{"compound": "Sc₂SbSe", "space_group": "R-3m", "system": "Bi substitutional on Sc, 1 of 14 replaced", "method": "HSE", "DOS within ~0.4 eV of E_F [states/eV per atom]": 0.388}
{"compound": "Hf₄SiN₃", "space_group": "P6₃/mmc", "system": "S substitutional on N (site 1 of 2), 1 of 18 replaced", "method": "HSE", "remark": "doubtful: the k-mesh, or the interpolation on it, may be too coarse", "DOS within ~0.4 eV of E_F [states/eV per atom]": 0.309}
{"compound": "hcp Ni", "space_group": "P63/mmc", "system": "Pt substituting for Ni, 1 in 36", "method": "GGA-PBEsol", "DOS within ~0.4 eV of E_F [states/eV per atom]": 1.619, "spin polarization ratio near the Fermi energy [%]": -70.60, "total spin moment m_s of the cell [Bohr magnetons]": 23.3, "highest spin magnetic moment among all atomic sites [Bohr magnetons]": 0.692}
{"compound": "Al₄Ga₂PdY", "space_group": "P4/mmm", "system": "neutral antisite Al on the Y sublattice, calculated in a cell of 32 atoms", "method": "HSE", "DOS within ~0.4 eV of E_F [states/eV per atom]": 0.218}
{"compound": "Pt₃TiSe₈", "space_group": "P-3m1", "method": "optB88-vdW", "DOS within ~0.4 eV of E_F [states/eV per atom]": 0.285}
{"compound": "NbMo2WIr8Al4", "space_group": "I4/mmm", "method": "GGA-PBEsol", "DOS within ~0.4 eV of E_F [states/eV per atom]": 0.350, "alloy formation enthalpy from the P4/mmm parent compounds MoWIr₄Al₂ and NbMoIr₄Al₂ [meV per atom]": -7.274}
{"compound": "Mn₂MoB₄", "space_group": "Immm", "system": "neutral antisite B on the Mn sublattice, calculated in a cell of 35 atoms", "method": "HSE", "DOS within ~0.4 eV of E_F [states/eV per atom]": 0.226, "spin polarization ratio near the Fermi energy [%]": 4.50, "total spin moment m_s of the cell [Bohr magnetons]": 24.39, "highest spin magnetic moment among all atomic sites [Bohr magnetons]": 3.081}
{"compound": "Sc4Ir2PdZn", "space_group": "R-3m", "system": "Ga substituting for Zn, 1 in 4", "method": "r²SCAN", "DOS within ~0.4 eV of E_F [states/eV per atom]": 0.508}
{"compound": "Ir₈PdTi₂₃", "space_group": "I-4m2", "method": "rMS-RPBEl", "DOS within ~0.4 eV of E_F [states/eV per atom]": 1.192}
{"compound": "NbMo₂VO₈", "space_group": "Cmmm", "system": "neutral vacant O site (next to 1 Mo, 1 Nb and 1 V), calculated in a cell of 24 atoms", "method": "r²SCAN", "remark": "not the ground state", "DOS within ~0.4 eV of E_F [states/eV per atom]": 0.280, "spin polarization ratio near the Fermi energy [%]": 27.01, "total spin moment m_s of the cell [Bohr magnetons]": 6.015, "highest spin magnetic moment among all atomic sites [Bohr magnetons]": 1.539}
{"compound": "Zr₂HfAl₄C₆", "space_group": "R-3m", "method": "optB88-vdW", "remark": "doubtful", "DOS within ~0.4 eV of E_F [states/eV per atom]": 0.137}
{"compound": "MnBaPF", "space_group": "P4/nmm", "method": "GGA-PBEsol", "DOS within ~0.4 eV of E_F [states/eV per atom]": 0.590, "highest spin magnetic moment among all atomic sites [Bohr magnetons]": 1.248}
{"compound": "Pd₆TaTe", "space_group": "P4/mmm", "system": "neutral antisite Pd on the Te sublattice, calculated in a cell of 32 atoms", "method": "r2SCAN+SOC", "DOS within ~0.4 eV of E_F [states/eV per atom]": 0.461}
{"compound": "Pt₃B", "space_group": "P222₁", "system": "N substitutional on B, 1 of 8 replaced", "method": "HSE03", "DOS within ~0.4 eV of E_F [states/eV per atom]": 0.367}
{"compound": "Ti₃Nb₂C₅", "space_group": "C2/m", "system": "neutral antisite Nb on the Ti sublattice (site 1 of 2), calculated in a cell of 30 atoms", "method": "GGA-PBEsol", "DOS within ~0.4 eV of E_F [states/eV per atom]": 0.301}
{"compound": "InNi₃", "space_group": "P6₃/mmc", "system": "Na substitutional on In, 1 of 6 replaced", "method": "HSE", "remark": "doubtful: the cell isn't fully relaxed", "DOS within ~0.4 eV of E_F [states/eV per atom]": 0.269, "spin polarization ratio near the Fermi energy [%]": -16.17, "total spin moment m_s of the cell [Bohr magnetons]": 13.83, "highest spin magnetic moment among all atomic sites [Bohr magnetons]": 0.929}
{"compound": "AuTi₃N", "space_group": "Cmcm", "method": "GGA-PBEsol", "DOS within ~0.4 eV of E_F [states/eV per atom]": 0.756}
{"compound": "Sc₄AsSb₂Bi", "space_group": "P2/m", "system": "neutral antisite Bi on the As sublattice, calculated in a cell of 32 atoms", "method": "HSE", "DOS within ~0.4 eV of E_F [states/eV per atom]": 0.126}
{"compound": "NiCoLaAs₂", "space_group": "Cmme", "system": "Ga substitutional on As (4-fold site), 1 of 12 replaced", "method": "r2SCAN+SOC", "DOS within ~0.4 eV of E_F [states/eV per atom]": 0.650}
{"compound": "ordered Sn₀.₆Si₀.₄", "space_group": "Cm", "system": "Ge substitutional on Si (next to 1 Si and 3 Sn), 1 of 12 replaced", "method": "HSE", "DOS within ~0.4 eV of E_F [states/eV per atom]": 0.047}
{"compound": "PtCo₂Fe₉", "space_group": "P4/mmm", "system": "neutral vacant Co site, calculated in a cell of 24 atoms", "method": "HSE", "DOS within ~0.4 eV of E_F [states/eV per atom]": 0.337, "spin polarization ratio near the Fermi energy [%]": -40.60, "total spin moment m_s of the cell [Bohr magnetons]": 59.39, "highest spin magnetic moment among all atomic sites [Bohr magnetons]": 3.245}
{"compound": "D019 SnFe₃", "method": "MN15-L", "DOS within ~0.4 eV of E_F [states/eV per atom]": 0.562, "spin polarization ratio near the Fermi energy [%]": -47.96, "highest spin magnetic moment among all atomic sites [Bohr magnetons]": 2.916, "expt.": "ordered moment = 2.27 μB (D0_19, for Fe, 77 K)"}
{"compound": "Sc₃AsTe₃", "space_group": "P2₁/m", "method": "r2SCAN+D3(BJ)", "DOS within ~0.4 eV of E_F [states/eV per atom]": 0.172}
{"compound": "Ru₂B₃", "space_group": "P6₃/mmc", "system": "Al substitutional on B (6-fold site), 1 of 24 replaced", "method": "SCAN+rVV10", "DOS within ~0.4 eV of E_F [states/eV per atom]": 0.220}